{"formula": "Ti₂N", "sg": "P4₂/mnm", "case": "bound Ar–vacancy pair, with the vacancy on the N site,, Ar next to 6 Ti, including the vacancy's formation, Ar taken from Ar gas, removed N referred to the pure element", "xc": "PBEsol on rescaled r²SCAN geometries", "remark": "not checked against measurements", "solution energy E_sol excluding zero-point energy [eV]": 10.96, "ZPE-corrected solution energy (ZPE from r2SCAN) [eV]": 11.01}
{"formula": "Ru2Al3", "sg": "I4/mmm", "case": "Bi on Al's site, the lowest of the inequivalent sites, rich limits set by the pure elements or spontaneous vacancies, ignoring other compounds", "xc": "optB86b-vdW on r²SCAN geometries", "remark": "not checked against measurements", "dissolution energy of Bi from bulk Bi (Ru-rich) [eV]": 1.74, "dissolution energy of Bi from bulk Bi (Al-rich) [eV]": 2.85}
{"formula": "TiC", "sg": "Fm-3m", "case": "Pᵢ defect, most stable site, P takes a site of C and pushes that atom out, P next to 1 C and 6 Ti, host C displaced off the lattice sites, P taken from PH3 with release of H2", "xc": "RPBE on rescaled r²SCAN geometries", "remark": "not checked against measurements; the lowest interstitial has a host atom off its site, which may take a high barrier to reach; in the undisturbed crystal it would dissolve less, bind to vacancies more strongly and perhaps move faster", "solution energy E_sol excluding zero-point energy [eV]": 4.01, "ZPE-corrected solution energy (ZPE from r2SCAN) [eV]": 3.86}
{"formula": "Ta₂C", "sg": "P-3m1", "case": "bound B–vacancy pair, with the vacancy on the C site,, B next to 6 Ta, including the vacancy's formation, B taken from α-rhombohedral B, removed C referred to the pure element", "xc": "r²SCAN+rVV10 on rescaled r²SCAN geometries", "remark": "not checked against measurements", "solution energy E_sol excluding zero-point energy [eV]": 0.61}
{"formula": "RuSi", "sg": "Pm-3m", "case": "Fe_Si defect", "xc": "r2SCAN", "remark": "not checked against measurements", "heat of solution of iron (references: bulk Fe and bulk Si) [eV]": 0.61}
{"formula": "Pd₂Si", "sg": "P-62m", "case": "La_Pd defect, the lowest of the inequivalent sites, rich limits set by the pure elements or spontaneous vacancies, ignoring other compounds", "xc": "PBEsol on r²SCAN geometries", "remark": "not checked against measurements", "dissolution energy of La from bulk La (Pd-rich) [eV]": 0.60, "dissolution energy of La from bulk La (Si-rich) [eV]": -0.55}
{"formula": "W₂C", "sg": "P-31m", "case": "bound Cl–vacancy pair, with the vacancy on the C site,, the lowest of the inequivalent C sites, Cl next to 6 W and 7 C, including the vacancy's formation, Cl taken from HCl with release of H2, removed C referred to the pure element", "xc": "PBEsol on rescaled r²SCAN geometries", "remark": "not checked against measurements", "solution energy E_sol excluding zero-point energy [eV]": 5.53, "ZPE-corrected solution energy (ZPE from r2SCAN) [eV]": 5.53}
{"formula": "excess Y atom in a SiC:H dielectric with 42% H", "case": "charge +1, Fermi level at mid-gap, mean over cells' lowest sites", "xc": "r²SCAN+rVV10 on r²SCAN geometries", "remark": "not checked against measurements; the glass is a bond-switching model", "solution energy relative to bulk Y [eV]": 0.26, "formation energy with μ_Y set to the energy of an isolated Y atom [eV]": -4.08}
{"formula": "IrSi", "sg": "Pnma", "case": "Zr_Si defect, rich limits set by the pure elements or spontaneous vacancies, ignoring other compounds", "xc": "optB86b-vdW on r²SCAN geometries", "remark": "not checked against measurements", "dissolution energy of Zr from bulk Zr (Ir-rich) [eV]": -0.61, "dissolution energy of Zr from bulk Zr (Si-rich) [eV]": 0.69}
{"formula": "non-crystalline Ta₃N₅", "case": "one Ar atom, at one cell's lowest site, centred 2.82 Å from the nearest atom of the undisturbed glass, closest contact Ar to N 2.90 Å", "xc": "r²SCAN+rVV10", "remark": "not checked against measurements; a learned potential made the glass", "solution energy (relative to the free gas, negative if bound) [eV]": 0.08, "zero-point energy correction to the solution energy [eV]": 0.02}
{"formula": "single La interstitial in silicon-rich amorphous SiN:H with 13% H content", "case": "charge +2, Fermi level at mid-gap, mean over cells' lowest sites", "xc": "HSE06 on r²SCAN geometries", "remark": "not checked against measurements; the glass is a bond-switching model; charge or spin leaves the guest in some cells", "formation energy with μ_La set to the energy of an isolated La atom [eV]": -3.82}
{"formula": "non-crystalline TiO₂", "case": "one triplet O2 molecule, at one cell's lowest site, centred 1.81 Å from the nearest atom of the undisturbed glass, closest contact O to O 2.44 Å", "xc": "r²SCAN+rVV10", "remark": "not checked against measurements; a learned potential made the glass; bonds of the glass change; the search can miss sites where the gas takes an electron or reacts", "solution energy (relative to the free gas, negative if bound) [eV]": 0.50, "zero-point energy correction to the solution energy [eV]": 0.05}